DFT results

1. W2IrPt (Pmmm): LAK calculated bandgap energy 0.00 eV
2. Ba₃BiO (Pm-3m), +1% biaxial strain in the (111) plane: MN12-SX calculated bandgap energy 0.00 eV
3. AsB₄Mo₁₀P (I422), -1% uniaxial strain along [100]: r2SCAN calculated bandgap energy 0.00 eV
4. S₂Se₄Sn₃ (P3m1): rev-vdW-DF2 calculated bandgap energy 0.51 eV
5. Ti3MoCo4 (R-3m): r2SCAN calculated bandgap energy 0.00 eV
6. ordered W₀.₅Mo₀.₅S₁.₅Se₀.₅, nanosheet, +2% uniaxial strain in its plane, at right angles to a shortest lattice vector: GW (G₀W₀@r²SCAN) calculated bandgap energy 2.52 eV
7. silicon carbide (SiC) (P2₁/m), at 2.5 GPa: HSE06 calculated bandgap energy 0.00 eV; vs lab value: SiC (phase not stated) at ambient pressure: band gap 3.26 eV
8. D019 trititanium aluminide, +1% biaxial strain in the (11-20) plane: HSE06 calculated bandgap energy 0.00 eV; vs lab value: unstrained Ti3Al (P63/mmc): band gap 0 eV (metallic, no gap)
9. ordered Mg₀.₅Hg₀.₅PbAs₂ (I-4), +1% biaxial strain in the (001) plane: HSE06 calculated bandgap energy 0.00 eV
10. C₉Ca₉SeTe₂ (P-62m): DD-PBE0 calculated bandgap energy 1.83 eV
11. Bi₂Sb₄SeTe₈ (Cm), +1.2% biaxial strain in the (001) plane: evGW0@r²SCAN calculated bandgap energy 0.45 eV
12. ordered HfSe₁.₇₅Te₀.₂₅ (P3m1), -3% biaxial strain in the (0001) plane: HSE06+D3(BJ) calculated bandgap energy 0.00 eV
13. copper molybdate (CuMoO₄) (Cmcm), +0.8% uniaxial strain along [100]: HSE06 calculated bandgap energy 3.48 eV
14. ordered ZrS₁.₅Se₀.₅ (Fmm2), at 4 GPa: HSE06+D3(BJ) calculated bandgap energy 0.00 eV
15. ordered Ta₂.₅Nb₂.₅Mn (Pmm2), Pmm2 order with 52% unlike pairs: OFR2 calculated bandgap energy 0.00 eV
16. cubic silver phosphate: PBE0 calculated bandgap energy 2.51 eV
17. ordered In₀.₅Al₀.₂₅Ga₀.₂₅P₀.₅As₀.₅ (Ima2): B3LYP calculated bandgap energy 1.68 eV
18. AlCoRuZr (F-43m): HSE06 (remark: doubtful: the cell isn't fully relaxed) calculated bandgap energy 0.56 eV
19. Cr₂Cu₅Ni (I4/mmm), on the lattice of Cr2Co5Ni: HSE06 calculated bandgap energy 0.00 eV
20. SSeSnZn (P6₃mc): r2SCAN calculated bandgap energy 0.94 eV
21. GaSTeTl (P3m1), +3% biaxial strain in the (0001) plane, other dimensions held: r²SCAN+D3(BJ) calculated bandgap energy 0.00 eV
22. AuS₃SrY (P2₁/m): evGW0@r²SCAN calculated bandgap energy 1.10 eV
23. MoNb₂ReTe₈ (P3m1): r2SCAN calculated bandgap energy 0.00 eV
24. H₆PdRb₂ (Fm-3m), +1% biaxial strain in the (001) plane, other dimensions held: HSE06 calculated bandgap energy 4.54 eV